Calculations on Ta at the Σ13 (510)[001] STGB in bcc Mo (area per solute atom of 0.76 nm²) with RPBE (remark: only its sign in r2SCAN was checked against measurements) yield a Rice-Wang change in the work of separation per solute atom (negative if embrittling) (solute left where the cleavage finds it) of 0.63 eV.